| formula | case | method | shortest bond length between an C atom of the adsorbate and an Ru atom of the surface [Å] |
|---|---|---|---|
| CO adsorbed on Ru(0001), with a quarter layer of O in hcp hollows (2×2) | coverage 0.99 per nm², intact | RPBE | 1.90 |